r2SCAN+rVV10 predicts that the band of the symmetric C-H stretch of CH3 bonded to In (2 modes per cell) at the reacting site after the step O-SiMe3* + InMe3 → O-InMe2* + SiMe4 (earlier: SiMe3(NMe2) binds at O-H and loses NMe2 as HNMe2) on α-cristobalite SiO$_{2}$(101) with a single-silanol density of 4.9 nm⁻² (computational cell 1.6 nm² in area) (remark: such values missed their lab check in r2SCAN+rVV10; the product may have lower forms) has an intensity-weighted mean harmonic frequency of 3031 cm-1, an anharmonic wavenumber ν̃_anh (Morse approximation) of 2903 cm-1 and a harmonic wavenumber with deuterium substituted for hydrogen of 2171 cm-1. rev-vdW-DF2 predicts that the band of the C-C stretch of CH3 bonded to C (mixed with the O-C stretch of CH bonded to two C and O; the lower in wavenumber of 2 such; one mode per cell) at the reacting site after the step O-AlMe(OiPr)* + H2O → O-Al(OH)(OiPr)* + CH4 (earlier: AlMe2(OiPr) monomer binds at O-H and loses Me as CH4) on amorphous InGaZnO$_{4}$ surface with 6.9 OH groups per nm² (computational cell 1.2 nm² in area) (remark: such values missed their lab check in r2SCAN+rVV10; one small patch, and a learned potential made the glass; the product may have lower forms) has a ν̃_harm of 816 cm-1. rev-vdW-DF2 predicts that the band of the W-F stretch of F bonded to Hf and W (mixed with the Hf-F stretch of F bonded to Hf and W; skeletal bend at W bonded to five F and two O; one mode per cell) at the reacting site after the step O-H* + WF6 → O-WF5* + HF on hydroxylated ($\bar{1}$11)-oriented monoclinic HfO$_{2}$ surface with 2.3 × 10¹⁴ terminal and 2.3 × 10¹⁴ bridging OH per cm² (computational cell 1.3 nm² in area) (remark: such values missed their lab check in r2SCAN+rVV10; other bonds also changed, which the equation doesn't show; the product may have lower forms) has a ν̃_harm of 385 cm-1. r2SCAN+rVV10 gives the band of the symmetric N-H stretch of weakly hydrogen-bonded NH2 bonded to Hf and Si (one mode per cell) at the reacting site before the step N-HfCl3* + N2H4 → N-HfCl2(NHNH2)* + HCl (earlier: HfCl4 binds at N-H and loses Cl as HCl) on β-phase Si$_{3}$N$_{4}$ (0001) surface with areal densities of 6.0 NH$_{2}$/nm² and 6.0 NH/nm² (computational cell 1.5 nm² in area) (remark: such values missed their lab check in r2SCAN+rVV10) a ν̃_harm of 3458 cm-1 and a harmonic wavenumber with deuterium substituted for hydrogen of 2501 cm-1. r2SCAN+rVV10 predicts that the band of the bend of CH bonded to two C and Ru (the 3rd highest in wavenumber of 7 such; 2 modes per cell) at the reacting site after the step RuCp2 → Ru(C5H5)* + C5H5* on Ru(0001), with a quarter layer of O in hcp hollows (2×2) (1.0 nm² cell) (remark: such values missed their lab check in r2SCAN+rVV10; the product may have lower forms) has an intensity-weighted mean harmonic frequency of 1258 cm-1 and a harmonic wavenumber with deuterium substituted for hydrogen of 985 cm-1. HSE06 at r2SCAN's lattice gives the indium-silicon pair (In$_\text{Ga}$–Si$_\text{Ga}$) in monoclinic gallia (charge +1, at a 6-fold site of Ga and a 4-fold site of Ga, C1 symmetry, local vibrational mode: the 3rd highest of 4, mainly a stretch of O-Si) (remark: its lab check passed, but had no case like this) a ν$_{harm}$ of 868 cm-1. DFT-PBEsol gives the band of the antisymmetric deformation of GeH3 bonded to Ge (2 modes per cell) at the reacting site after the step GeH4(g) → GeH3* + H* (at two bonded surface atoms (bare Ge and bare Ge)) on otherwise H-covered Si(110) (1.3 nm² cell) (remark: the product may have lower forms) an intensity-weighted mean harmonic frequency of 835 cm-1. DFT-r2SCAN gives the boron-vacancy pair (B$_\text{Ge}$–V$_\text{Si}$) in zinc-blende Si$_{0.5}$Ge$_{0.5}$ (an ordered alloy, charge 0, C3v symmetry, local vibrational mode: the highest of 3, 2-fold degenerate) (remark: a nearby empty level may soften the modes too much; may depend on the cell's size and k-points) a ν$_{harm}$ of 682 cm-1 and a mode wavenumber in the harmonic approximation (defect B as B-10 rather than B-11) of 708 cm-1.